{"formula": "AlZr2 (101)", "sg": "I4/mcm", "xc": "r²SCAN", "surface energy σ [J/m^2]": 1.8}
{"formula": "C2RhTi3", "sg": "P6_3/mmc", "xc": "r²SCAN", "G-modulus [GPa]": 96, "Young's modulus of elasticity [GPa]": 251}
{"formula": "BaBiLaO6Sr", "sg": "Pc", "xc": "HSE06", "volume per atom [Å3/atom]": 16}
{"formula": "K3TaSe4", "sg": "Pnma", "xc": "r2SCAN+rVV10", "net spin moment [μB/atom]": 0.0}
{"formula": "Li3Nd3O12Te2", "sg": "Ia-3d", "xc": "r²SCAN", "remark": "4f moments left out", "effective volume of the most weakly bound Li atom [Å^3]": -1.9, "change in total magnetic moment of the cell on removing one Li atom [μ_B]": 1}
{"formula": "Th4SbTe3", "sg": "P4/mmm", "xc": "r²SCAN", "volume per atom [Å3/atom]": 29}
{"formula": "Cl3GePr3", "sg": "I4_132", "xc": "r2SCAN+rVV10", "compression modulus [GPa]": 39}
{"formula": "H2Mg3O4", "sg": "P-3m1", "xc": "HSE06", "calculated minimum direct band gap [eV]": 5.99}
{"formula": "Nb2PtTe6", "sg": "C2/m", "xc": "r2SCAN+rVV10", "ΔHf [eV/atom]": -0.5}
{"formula": "ThNi2Al3", "sg": "P6/mmm", "xc": "r²SCAN", "volume per atom [Å3/atom]": 16}
{"formula": "BiSbO4", "sg": "I41/a", "xc": "r²SCAN", "theoretical density [g cm⁻³]": 8.02, "energy relative to competing phases [meV per atom]": 128, "atomization energy per atom [eV/atom]": 4.09}
{"formula": "stannite Cu2GeHgTe4", "xc": "HSE06", "calculated minimum direct band gap [eV]": 0.36, "calculated electronic band gap Eg with SOC included [eV]": 0.11}